DFT results

| compound | symmetry | method | remark | energy of formation [eV per atom] |
|---|---|---|---|---|
| BiAlO3 | R3 | SevenNet-l3i5 (machine-learned potential) | - | -1.92 |
| C6 Si5 Sn1 | P31m, no. 157 | DFT (PBE) | - | -0.06 |
| bismuth lead tin oxide Bi$_2$PbSnO$_6$ | R-3, no. 148 | SevenNet-l3i5 (machine-learned potential) | - | -1.28 |
| Al1 B3 N4 | Pmm2, no. 25 | DFT-LDA | doubtful: it includes the strain energy of another functional's geometry | -1.14 |
| NbTiN2 | P-6m2 | PET-OMat-S (machine-learned potential) | - | -1.34 |
| Sb4SeTe5 | Cm | rVV10 | - | -0.09 |
| intermetallic Ag$_2$CuPb | Pmn2$_1$, no. 31 | PET-OMAD-S (machine-learned potential) | - | 0.15 |
| Pt6FeNi7 | P4/mmm | DFT (PBE) | - | -0.04 |
| calcium titanium zirconium oxide Ca$_2$TiZrO$_6$ | P4/mmm, no. 123 | DFT (PBEsol) | doubtful: it includes the strain energy of another functional's geometry | -3.17 |
| B3 Ga1 N2 Sb2 | P3m1, no. 156 | rev-vdW-DF2 | - | 0.29 |
| Ge1 Mo1 Si1 | I4mm, no. 107 | DFT (PBE) | - | -0.29 |
| Sr2FeVO6 | P4/mmm | PW91 | doubtful: it includes the strain energy of another functional's geometry | -2.41 |
| yttrium scandium aluminum nitride YSc$_2$Al$_2$N$_5$ | R-3m, no. 166 | r2SCAN meta-GGA | - | -1.69 |
| C3 N1 Sc5 | P6$_3$mc, no. 186 | PET-OMat-S (machine-learned potential) | - | -0.68 |
| magnesium vanadium nitride Mg$_3$VN$_3$ | Cmcm, no. 63 | WC | - | -1.13 |
| Ga2AlP2As | I-4m2 | DFT (PBE) | - | -0.46 |